Bi2Mg9Te6 [I213], (211) surface / r2SCAN+rVV10 (remark: may be polar) / surface energy σ: 0.5 J/m²
triclinic AgF13Hg2Si2 [P-1], (012) slab / r2SCAN meta-GGA (remark: perhaps lowered by a distortion) / surface energy σ: 0.2 J/m²
orthorhombic Ba4O12TaV3 [Immm], (211) slab / r2SCAN meta-GGA / surface energy σ: 1.0 J/m²
trigonal BaBi2O6 [P-31m], (2-1-12) slab / r2SCAN meta-GGA / surface energy σ: 0.8 J/m²
Th3Sb3As [R3c], (11-20) surface / r2SCAN+rVV10 / surface energy σ: 1.2 J/m²
orthorhombic BiO6Rh2 [Pnnm], (103) slab / r2SCAN meta-GGA / surface energy σ: 1.2 J/m²
pyrochlore Bi2O7Tc2, (110) slab / r2SCAN+rVV10 / surface energy σ: 1.3 J/m²
triclinic Lu2OsReRu8Sn5Ta3 [P1], (100) slab / r2SCAN meta-GGA / surface energy σ: 2.3 J/m²
cubic Ba2Ge [Fm-3m], (111) slab / r2SCAN meta-GGA / surface energy σ: 0.3 J/m²
orthorhombic B2HoRu [Pnma], (011) slab / r2SCAN meta-GGA / surface energy σ: 2.2 J/m²
orthorhombic CsHgNdTe3 [Cmcm], (041) slab / r2SCAN+rVV10 / surface energy σ: 0.4 J/m²
monoclinic Ca2F12Li2NdY [Pc], (100) slab / r2SCAN meta-GGA / surface energy σ: 0.7 J/m²